Computed values

Calculations on BaCaMo2O8 (space group I-4) with HSE06 yield an energy of mixing from BaMoO4 and CaMoO4 in the I41/a structure of 31.34 meV/atom.